RuAl [Pm-3m], vacancy-assisted yttrium migration, substitutional on the Al site, paired with V_Al
functional: RPBE on r2SCAN geometries
remark: not checked against measurements; a structure wasn't relaxed in its final electronic state; the vacancy wasn't relaxed in its final electronic state; in the lowest pair an atom of Ru has filled the Al vacancy and left its own site empty
impurity–vacancy binding energy (positive if attractive): 0.55 eV

CuAl2 [I4/mcm], Bi migration by the vacancy mechanism, on Al's site, paired with a vacancy of Al
functional: r2SCAN
remark: not checked against measurements
impurity–vacancy binding energy (positive if attractive): 0.68 eV

TaB2 [P6/mmm], vacancy-assisted lithium migration, substitutional on the Ta site, paired with V_Ta
functional: r2SCAN
remark: not checked against measurements; the ideal crystal is unstable in this method
impurity–vacancy binding energy (positive if attractive): 0.00 eV

TiSi [Pnma], vacancy-assisted chromium migration, Ti-site substitution plus Ti vacancy, b < c < a cell convention
functional: RPBE on r2SCAN geometries
remark: not checked against measurements
impurity–vacancy binding energy (positive if attractive): 0.21 eV